| Crystal | System | Functional | Remark | Result |
|---|---|---|---|---|
| otherwise H-covered Si(001)-2×1 | reaction SiCl3* + H* → SiCl2* + HCl(g) (elimination from an adsorbed fragment; the group's Cl leaves with the other site's H) at neighbouring atoms of two dimers in one row (Si-SiCl3 and Si-H), 2.36 nm² cell | transition-state theory on HSE06-D3(BJ)//r²SCAN+rVV10 | not checked against measurements; a lower path may exist; the products lie above the transition state | log10(k/s⁻¹) at 400 °C -9.7; log10(k/s⁻¹) at 600 °C -4.2; log10(k/s⁻¹) at 800 °C -0.7; log10(k/s⁻¹) at 1000 °C 1.7 |
| hydrogen-covered silicon (001)-2×1 surface with its in-plane lattice parameter changed by −1.5% | reaction Sn (second layer) + Si (top layer) → Sn (top layer) + Si (second layer) (direct exchange between the top two layers; the two bonded atoms swap places directly, with no adatom or vacancy to help), surface cell area 2.29 nm² | transition-state theory on RPBE//r²SCAN+rVV10 | not checked against measurements | log10(k/s⁻¹) at 400 °C -4.7; log10(k/s⁻¹) at 600 °C -0.4; log10(k/s⁻¹) at 800 °C 2.3; log10(k/s⁻¹) at 1000 °C 4.1 |
| hydroxylated α-cristobalite SiO₂(101) with 4.9 single silanols per nm² | reaction O-Si(nPr)(OMe)2* + H2O + H2O → O-Si(nPr)(OH)(OMe)* + MeOH + H2O (co-reactant's ligand exchange; following O-H* + Si(nPr)(OMe)3 → O-Si(nPr)(OMe)2* + MeOH; the grafted Si is bonded to one O of the surface), surface cell area 1.63 nm² | transition-state theory on RPBE//r²SCAN+rVV10 | r2SCAN+rVV10 missed its lab check on barriers | log10 of the surface reaction rate constant in s⁻¹, starting from the adsorbed state, at 100 °C -9.7; log10 of the surface reaction rate constant in s⁻¹, starting from the adsorbed state, at 200 °C -5.3; log10 of the surface reaction rate constant in s⁻¹, starting from the adsorbed state, at 300 °C -2.4; log10 of the surface reaction rate constant in s⁻¹, starting from the adsorbed state, at 400 °C -0.3 |
| Re(0001) with a terrace Cl coverage of 5.7 nm⁻² | etch step *ReCl3 + *Cl → ReCl4(g) (the Re is an adatom, and takes Cl from the terrace), surface unit cell of 1.05 nm² | transition-state theory on r²SCAN+rVV10 | not checked against measurements; the products lie above the transition state | log10(k/s⁻¹) for barrier crossing at 25 °C 9.4; log10(k/s⁻¹) for barrier crossing at 250 °C 10.8; log10(k/s⁻¹) for barrier crossing at 600 °C 11.5 |
| Si₀.₅Ge₀.₅(100)-(2×1) with one H per dimer atom | etch step (*Si)2GeF2 + HF(g) + H2O(g) → (*Si)GeF3 + *SiH + H2O(g) (HF breaking the Ge-Si back bond, with H2O as the proton's relay; once the site has reacted with 1 HF), four-coordinate germanium site, initial bond distances 1.74 and 1.76 Å to fluorine, 2.39 and 2.39 Å to silicon, 1.22 nm² cell | transition-state theory on HSE06-D3(BJ)//r²SCAN+rVV10 | r2SCAN+rVV10 missed its lab check on barriers; a lower path may exist; one random arrangement of the alloy | log10 of the surface reaction rate constant in s⁻¹ at 25 °C, from the adsorbed state -20.8; log10 of the surface reaction rate constant in s⁻¹ at 250 °C, from the adsorbed state -6.8; log10 of the surface reaction rate constant in s⁻¹ at 600 °C, from the adsorbed state 0.7 |
| β-Si₃N₄ (0001) surface with NH₂ and NH densities of 6.0 and 6.0 nm⁻², respectively | reaction N-H* + Ru(EtCp)(dmpd) → N-Ru(EtCp)* + Hdmpd (first ligand exchange; dmpd = 2,4-dimethylpentadienyl), surface cell area 1.50 nm² | transition-state theory on HSE06-D3(BJ)//r²SCAN+rVV10 | r2SCAN+rVV10 missed its lab check on barriers; the products lie above the transition state | log10 of the surface reaction rate constant in s⁻¹, starting from the adsorbed state, at 100 °C -12.0; log10 of the surface reaction rate constant in s⁻¹, starting from the adsorbed state, at 200 °C -6.8; log10 of the surface reaction rate constant in s⁻¹, starting from the adsorbed state, at 300 °C -3.3; log10 of the surface reaction rate constant in s⁻¹, starting from the adsorbed state, at 400 °C -0.9 |
| Ru(0001) with a terrace F coverage of 4.0 nm⁻² | etch step *RuF4 + *F → RuF5(g) (the Ru is an adatom, and takes F from the terrace), surface unit cell of 1.01 nm² | transition-state theory on r²SCAN+rVV10 | not checked against measurements; its electronic state is in doubt; the products lie above the transition state | log10(k [s⁻¹]) from the initial minimum at 25 °C 1.1; log10(k [s⁻¹]) from the initial minimum at 250 °C 6.1; log10(k [s⁻¹]) from the initial minimum at 600 °C 8.7 |
| hydroxylated anatase TiO2(001), with 4.7 terminal OH per nm² | reaction O-TiCl3* + H2O → O-TiCl2(OH)* + HCl (co-reactant's ligand exchange; following O-H* + TiCl4 → O-TiCl3* + HCl; the grafted Ti is bonded to one O and one OH of the surface), 1.28 nm² cell | transition-state theory on RPBE//r²SCAN+rVV10 | r2SCAN+rVV10 missed its lab check on barriers; a higher saddle may lie on the way; the barrier may be largely the molecule's release from another site | log10 of the surface reaction rate constant in s⁻¹, starting from the adsorbed state, at 300 °C 8.5; log10 of the surface reaction rate constant in s⁻¹, starting from the adsorbed state, at 400 °C 9.1 |
| AlN(101̄0) with each topmost Al capped by one NH₂ and each topmost N by one H | etch step *Al + *NH2 + HF(g) + HF(g) → *Al-F + HF(g) + NH3(g) (HF turning NH2 into NH3, with a second HF as the proton's relay), 0.93 nm² supercell | transition-state theory on RPBE//r²SCAN+rVV10 | not checked against measurements; a higher saddle may lie on the way; the saddle covers only a later part of the step | decadic logarithm of the rate coefficient in s⁻¹ for passage over the barrier from the path's initial configuration at 25 °C 0.0; decadic logarithm of the rate coefficient in s⁻¹ for passage over the barrier from the path's initial configuration at 250 °C 5.3; decadic logarithm of the rate coefficient in s⁻¹ for passage over the barrier from the path's initial configuration at 600 °C 8.1 |
| Nb(110) with a terrace Cl coverage of 0.8 nm⁻² | etch step *NbOCl2 + *Cl → NbOCl3(g) (the Nb is an adatom, and takes Cl from the terrace), surface unit cell of 1.23 nm² | transition-state theory on RPBE//r²SCAN+rVV10 | not checked against measurements; a higher saddle may lie on the way; the products lie above the transition state | log10(k/s⁻¹) for barrier crossing at 25 °C 2.5; log10(k/s⁻¹) for barrier crossing at 250 °C 6.8; log10(k/s⁻¹) for barrier crossing at 600 °C 9.1 |
| clean (101̄0)-oriented GaN surface | reaction NH3(g) → NH2* + H* (dissociative adsorption; NH2 goes to the Al atom and H to the N atom) at two bonded surface atoms (bare Al and bare N), surface cell area 1.32 nm² | transition-state theory on RPBE//r²SCAN+rVV10 | r2SCAN+rVV10 missed its lab check on barriers | log10 of the surface reaction rate constant in s⁻¹, starting from the adsorbed state, at 700 °C 10.0; log10 of the surface reaction rate constant in s⁻¹, starting from the adsorbed state, at 900 °C 10.6; log10 of the surface reaction rate constant in s⁻¹, starting from the adsorbed state, at 1100 °C 11.0 |
| otherwise clean In₀.₅Ga₀.₅As(110) surface | reaction CH3* + H* → CH4(g) (recombinative desorption) at two bonded surface atoms (Ga-CH3 and As-H), surface cell area 1.46 nm² | transition-state theory on HSE06-D3(BJ)//r²SCAN+rVV10 | r2SCAN+rVV10 missed its lab check on barriers; a higher saddle may lie on the way; one random arrangement of the alloy | log10(k/s⁻¹) at 400 °C 1.5; log10(k/s⁻¹) at 550 °C 3.6; log10(k/s⁻¹) at 700 °C 5.1 |
| H-precovered InN(0001) | reaction Mg(C5H5)2(g) + H* → MgC5H5* + C5H6(g) (exchange with a surface group; the molecule's C atom bonds to the surface group's H atom, and the rest of the molecule stays on the surface) at a surface In atom, three-quarters of the surface atoms H-terminated, A = 1.30 nm² per cell | transition-state theory on r²SCAN+rVV10 | not checked against measurements | log10 of the rate constant in s⁻¹ from an intermediate at 400 °C 4.2; log10 of the rate constant in s⁻¹ from an intermediate at 550 °C 5.9; log10 of the rate constant in s⁻¹ from an intermediate at 700 °C 7.1 |
| InF₃(011̄2) | ligand transfer F* + SiCl2(CH3)2 → Cl* + SiFCl(CH3)2, which hands Cl to a top In atom (originally bonded to 6 F), surface unit cell of 1.17 nm² | transition-state theory on r²SCAN+rVV10 | this method missed its lab check on barriers | log10 of the surface reaction rate constant in s⁻¹ at 150 °C, from the adsorbed state 9.5; log10 of the surface reaction rate constant in s⁻¹ at 250 °C, from the adsorbed state 10.1; log10 of the surface reaction rate constant in s⁻¹ at 350 °C, from the adsorbed state 10.4 |
| amorphous InGaZnO4 with 6.9 OH per nm² | reaction O-GaMe2* + H2O → O-GaMe(OH)* + CH4 (co-reactant's ligand exchange; following O-H* + GaMe3 → O-GaMe2* + CH4; the grafted Ga is bonded to two O of the surface), 1.16 nm² cell | transition-state theory on rev-vdW-DF2//r²SCAN+rVV10 | r2SCAN+rVV10 missed its lab check on barriers; a lower path may exist; one patch of a glass that a learned potential made; other bonds change too; the barrier may be largely the molecule's release from another site | log10 of the surface reaction rate constant in s⁻¹, starting from the adsorbed state, at 300 °C 1.2; log10 of the surface reaction rate constant in s⁻¹, starting from the adsorbed state, at 400 °C 2.9 |
| 2×1-reconstructed Ge(001), otherwise H-terminated | reaction Ga(CH3)2* + H* → GaCH3* + CH4(g) (elimination from an adsorbed fragment; the group's CH3 leaves with the other site's H) at neighbouring atoms of two dimers in one row (Ge-Ga(CH3)2 and Ge-H), surface cell area 2.56 nm² | transition-state theory on RPBE//r²SCAN+rVV10 | not checked against measurements | log10(k/s⁻¹) at 300 °C -1.4; log10(k/s⁻¹) at 400 °C 0.7; log10(k/s⁻¹) at 500 °C 2.3 |
| clean strained-Si (001) surface (2×1, +3.0% in-plane strain) | reaction Te (adatom) + Si (top layer) → Te (top layer) + Si (adatom) (an adatom's exchange into the top layer), surface cell area 2.51 nm² | transition-state theory on rev-vdW-DF2//r²SCAN+rVV10 | not checked against measurements; a bare dimer is flat rather than buckled in some state; its electronic state is in doubt; on this stretched face a flat dimer may be lower | log k (base 10, s⁻¹) relative to the beginning of the reaction pathway, T = 400 °C 4.2; log k (base 10, s⁻¹) relative to the beginning of the reaction pathway, T = 600 °C 6.2; log k (base 10, s⁻¹) relative to the beginning of the reaction pathway, T = 800 °C 7.5; log k (base 10, s⁻¹) relative to the beginning of the reaction pathway, T = 1000 °C 8.4 |
| clean molybdenum (110) surface | reaction Et* + H* → C2H6 (ligand's removal by adsorbed hydrogen; following C2H6 → Et* + H*), surface cell area 1.12 nm² | transition-state theory on r²SCAN+rVV10 | not checked against measurements | log10(k/s⁻¹) at 100 °C -7.1; log10(k/s⁻¹) at 200 °C -2.5; log10(k/s⁻¹) at 300 °C 0.4; log10(k/s⁻¹) at 400 °C 2.5 |
| Ag(111) with a terrace Cl coverage of 0.9 nm⁻² | etch step *AgCl + *Cl → AgCl2(g) (the Ag is an adatom, and takes Cl from the terrace), surface unit cell of 1.15 nm² | transition-state theory on RPBE//r²SCAN+rVV10 | not checked against measurements; the products lie above the transition state; the saddle may be that of another motion | log10(k/s⁻¹) for barrier crossing at 25 °C 11.6; log10(k/s⁻¹) for barrier crossing at 250 °C 12.0; log10(k/s⁻¹) for barrier crossing at 600 °C 12.2 |
| clean Si(001)-2×1 | reaction SiH3CH3(g) → SiH2CH3* + H* (dissociative adsorption; SiH2CH3 goes to the Sb atom and H to the Si atom) at the two atoms of one dimer (bare Si and bare Sb), 2.36 nm² cell | transition-state theory on HSE06-D3(BJ)//r²SCAN+rVV10 | r2SCAN+rVV10 missed its lab check on barriers; its electronic state is in doubt | log10 of the surface reaction rate constant in s⁻¹, starting from the adsorbed state, at 800 °C 8.9; log10 of the surface reaction rate constant in s⁻¹, starting from the adsorbed state, at 1000 °C 9.4 |
| hydroxylated α-Al2O3(0001), with 15.3 bridging OH per nm² | reaction O-H* + RuCp2 → O-Ru(C5H5)* + CpH (first ligand exchange), 1.37 nm² cell | transition-state theory on ωB97M-V//r²SCAN+rVV10 | r2SCAN+rVV10 missed its lab check on barriers; a lower path may exist | log10 of the surface reaction rate constant in s⁻¹, starting from the adsorbed state, at 100 °C -37.5; log10 of the surface reaction rate constant in s⁻¹, starting from the adsorbed state, at 200 °C -26.8; log10 of the surface reaction rate constant in s⁻¹, starting from the adsorbed state, at 300 °C -19.9; log10 of the surface reaction rate constant in s⁻¹, starting from the adsorbed state, at 400 °C -15.0 |
| bare (010) surface of α-MoO₃ | ligand transfer O* + Htfac → O-H* + tfac* (tfac = trifluoroacetylacetonate), which hands tfac to a top Mo atom (originally bonded to 6 O), surface unit cell of 1.29 nm² | transition-state theory on r²SCAN+rVV10 | not checked against measurements; a lower path may exist; the slab may be too thin | log10 of the surface reaction rate constant in s⁻¹ at 150 °C, from the adsorbed state -3.7; log10 of the surface reaction rate constant in s⁻¹ at 250 °C, from the adsorbed state -0.7; log10 of the surface reaction rate constant in s⁻¹ at 350 °C, from the adsorbed state 1.4 |